DFT results

Y3RuO7 in C2221 / BEEF-vdW (remark: not the ground state) / calculated widest gap near the Fermi level: 0.311 eV / calculated gap between filled and empty levels: 0.311 eV
V4AuSiC2 in P-6m2, (11-20) slab, d_slab = 4.4 Å / r2SCAN meta-GGA / surface energy: 2.5 J/m²
AgBS2 in C2/c, (001) surface, 6.9 Å film / BEEF-vdW / calculated smallest direct gap: 2.317 eV
La6In2NO in Fm-3m / OFR2 / density of states within about 0.4 eV of the Fermi level: 0.560 states/eV per atom
Ru2Pt3 in R-3m, (10-11) surface, 7.0 Å film / DFT (PBEsol) / density of states within about 0.2 eV of the Fermi level: 1.230 states/eV per atom
W3ReSe8 in Imm2 / r2SCAN+rVV10 / lattice constant a: 3.281 Å / lattice constant b: 26.32 Å / lattice constant c: 5.724 Å
BaSn2Ge2 in I4/mmm, strontium on the barium site (Sr_Ba), site fraction 1/5 / HSE03 / density of states within about 0.4 eV of the Fermi level: 0.344 states/eV per atom
NbVO5 in P21/m, (010) slab, d_slab = 5.5 Å / DFT (PBEsol) / electron affinity: 5.0 eV
Fe2PdAl2B2 in Cmmm, (100) slab, d_slab = 7.2 Å / r2SCAN meta-GGA / mean distance to the nearest neighbour: 2.104 Å / distance between the film's outermost nuclei: 5.886 Å / shortest distance between two atoms: 1.739 Å
V3Al in Cmmm, (010) surface, 8.5 Å film / r2SCAN meta-GGA / mean distance to the nearest neighbour: 2.520 Å / distance between the film's outermost nuclei: 6.620 Å / shortest distance between two atoms: 2.455 Å
WPt9In2 in P4/mmm, Zn substituting for Pt (site 1 of 4), 5.56% Zn / r2SCAN meta-GGA / density of states within about 0.4 eV of the Fermi level: 0.490 states/eV per atom
Zr3Ir2RhGa3 in P-62m, (10-10) slab, d_slab = 6.2 Å / HSE06 hybrid DFT (remark: doubtful: it includes the strain energy of another functional's geometry) / surface energy: 2.3 J/m²